According to BEEF-vdW, the (101̄0) Al₃AuSc₂ surface in P6₃/mmc (9.3 Å film) has a DOS within ~0.2 eV of EF of 0.917 states/eV per atom. At the HSE06 level, the (100) CGa₂Ta₄ surface in Pbam (10.8 Å film) shows a DOS within ~0.2 eV of EF of 0.523 states/eV per atom.